Calculated properties

compound & symmetry & system & method & result & experimental value \\
\hline
tetragonal BaO₂ & - & +1.2% isotropic strain within the (001) plane & DFT (PBEsol) & lattice parameter along the a axis 3.819 Å; lattice parameter c 6.712 Å; density ρ 5.746 g/cc; ⟨dNN⟩ 1.857 Å; longest Ba–X distance (X = first-shell neighbor) 2.799 Å; out-of-plane strain ε⊥ for the (001) orientation -0.596 % & unstrained BaO2 (C11, I4/mmm): a = 3.806, c = 6.841 Å; unstrained BaO2 (tetragonal, I4/mmm): density 5.43 g/cm³ \\
fluorite-type SrF₂ & - & - & optB88-vdW & shear modulus (VRH average) 34.06 GPa; VRH-averaged elastic modulus E 88.39 GPa; elastic stiffness constant C11 126.3 GPa; elastic stiffness constant C12 46.05 GPa; elastic stiffness constant C44 30.51 GPa & shear modulus 35 GPa (cubic, polycrystal, 293 K), Young's modulus 90 GPa (cubic, polycrystal, 293 K, isotropic average from single-crystal data), C11 123.5 GPa (fluorite, single crystal, 300 K, ultrasonic), C12 43.05 GPa (fluorite, single crystal, 300 K, ultrasonic), C44 30.4 GPa (single crystal) \\
CuAu-ordered GaAlAs2 & P-4m2 & - & DFT (PBEsol) & computed band-gap energy 1.00 eV & - \\
Rb₃AuO & Pm3̄m & at the lattice parameters of K₃AuO & DFT (PBEsol) & density of electronic states g(E) within roughly 0.2 eV on either side of the Fermi level 0.258 states/eV per atom & - \\